Calculations on AuGaSTe (space group No. 160) (1 GPa) with PBE+D3(BJ) yield a DOS within ~0.2 eV of EF of 0.115 states/eV per atom.